First-principles data

ωB97X-D3(BJ) run on gaseous In(OH)(Me-amd)2⁻, doublet, rearranged, anion of: bis(N,N'-dimethylacetamidinato)(hydroxo)indium finished: zero point energy (ZPE) = 7.468 eV
r2SCAN run on Cl diffusion along the (11-21)[1-100] symmetric tilt grain boundary in hcp Ru (remark: this method missed its lab check) finished: E_m of the substitutional Cl–Ru vacancy pair along [1-100] = 2.27 eV, E_m of the substitutional Cl–Ru vacancy pair along [11-2-6] = 2.41 eV, Cl interstitial(cy) migration barrier along [1-100] = 0.86 eV, Cl interstitial(cy) migration barrier along [11-2-6] = 0.98 eV
r2SCAN+rVV10 run on hydroxylated monoclinic HfO2(-111), with 2.3 terminal OH and 2.3 bridging OH per nm², surface Hf atom (bonded to 6 O, and to O of the adsorbate; 1.5 Å below the adsorbate-free surface's top heavy atom; one of 2 alike) beside intact adsorbed Hf(OtBu)4, coverage 0.57 per nm² finished: shortest Hf–O bond length = 2.02 angstrom, distance from Hf to its farthest bonded O neighbor = 2.23 angstrom, Hf–O bond length to the adsorbate = 2.17 angstrom
r2SCAN ΔSCF on r2SCAN+rVV10 geometries run on dimerized (100) face of Si0.5Ge0.5, each dimer carrying OH on its silicon atom and H on its germanium atom, with the OH groups zigzagging from side to side along the row, Sn atom (in C8H26N4Sn; bonded to 4 N, and to Ge of the surface) of reacted Sn(NMe2)4 (turned into C8H26N4Sn (with H2 from the slab, on Ge)), θ = 0.82 nm⁻² (remark: not checked against measurements; one random arrangement of the alloy; other products may be lower) finished: Sn 3d5/2 core-level binding-energy shift relative to Sn with 4 N neighbours in gaseous TDMASn = -0.78 eV, initial-state part of the Sn 3d5/2 shift (relative to Sn bonded to 4 N in gaseous Sn(NMe2)4) = 1.00 eV, final-state (screening) part of the Sn 3d5/2 shift (relative to Sn bonded to 4 N in gaseous Sn(NMe2)4) = -1.78 eV
RPBE on rescaled rev-vdW-DF2 geometries run on subsurface N_i in CuAl2(001) (θ phase, Al termination), most favorable subsurface site in the 2.15–5 Å depth range for the most weakly adsorbed atom at a coverage of 5.5 N atoms per nm² (4 per supercell), the rest left on the surface (remark: the same calculation in rev-vdW-DF2 missed its lab check on pure metals) finished: E_rel with respect to N_ads = 0.70 eV
PBEsol run on molybdenite (MoS2) [P63/mmc], pair made of O incorporated on the S sublattice and Ti incorporated on the Mo sublattice (O_{S}–Ti_{Mo}), 2H polytype, at the measured lattice, charge 0, Cs symmetry, local vibrational mode: the 2nd highest of 4 (remark: may lie within the host's longitudinal optical band) finished: harm. freq. = 488 1/cm
r2SCAN run on ordered Hf0.5Zr0.5O2 [Pc], C incorporated on the O sublattice (C_{O}), O position, neighbour shell 2 Hf + 2 Zr averaging 2.19 Å, spin moment 1 μB at q = -1, 0 μB at q = -2 (remark: one charge is never the lowest (negative U); such values missed their lab check) finished: full width at half maximum of the emission band at 0 K for electron capture at charge -1 = 0.49 eV
r2SCAN ΔSCF on r2SCAN+rVV10 geometries run on clean c-TaN(100) with a distorted structure, I atom (bonded to Ta of the surface; one of 2 alike) of reacted SiI4 (split into I2Si (on Ta) and 2 × I (on Ta)), θ = 0.65 nm⁻² (remark: its lab check passed, but had no case like this; the thin slab distorts; the surface is metastable, as it has a lower form; the slab is probably too thin, so it may be 0.4 eV off; other products may be lower) finished: I 3d5/2 BE (vs. E_F, one-point calibration to experiment) = 619.28 eV
rev-vdW-DF2 run on bare α-Al2O3(1-102), ordered monolayer of the thiol C10H5F17S (R-SH → RS* + H*, R = 1H,1H,2H,2H-perfluorodecyl, H* on a surface anion), 2.05 molecules per nm², 1 per cell finished: gauche defect count of the molecular tails = 1 per cell, mean number of adsorbate–substrate bonds = 2 per molecule, d(F_mol–Al_surf) = 2.13 angstrom, d(S_mol–Al_surf) = 2.34 angstrom
HSE06//r2SCAN+rVV10 run on initially bare Si(100), with buckled dimers (p(2×2)), after adsorbing 6.8 N per nm², 1.18 nm² cell (remark: a rebuilt layer, which a real surface needn't reach; r2SCAN+rVV10 missed its lab check on level shifts) finished: VBM of the upper half of the slab vs. vacuum = -5.26 eV, LUMO level of the upper half of the slab relative to vacuum = -4.59 eV
TASK on r2SCAN+rVV10 geometries run on shorted FeCAP made of (111)-oriented Pca21 Hf0.5Zr0.5O2 and Ru(0001) electrodes, 6 cation planes thick, ordered alloy, hcp Ru strained to fit the film, abrupt single-domain model, polarization counted from cubic fluorite, with Hf in place of all the outermost cations at its top interface, at the bottom electrode (remark: the same calculation in r2SCAN+rVV10 missed its lab check; includes any change in the interface's bonding) finished: electron barrier change ΔΦ_n upon polarization switching (away from the electrode minus toward it) = -0.24 eV
r2SCAN molecular dynamics run on Mo(110), with half a layer of O in threefold hollows (2×1), one impact of a neutral 15 eV Ar atom, incident along the normal, aimed at a point 0.1 Å from the highest atom, which is O, on a line that passes 0.10 Å from O 1.1 Å above the top and 1.65 Å from Mo at the top, slab at 0 K, depths below the host's highest atom, negative above it (remark: one trajectory, not a mean) finished: slab kinetic energy at 1.3 fs = 0.00 eV, slab kinetic energy at 8.9 fs = 0.00 eV, slab kinetic energy at 16.7 fs = 0.08 eV, slab kinetic energy at 25.7 fs = 2.42 eV, slab kinetic energy at 27.9 fs = 3.67 eV, slab kinetic energy at 55.3 fs = 9.49 eV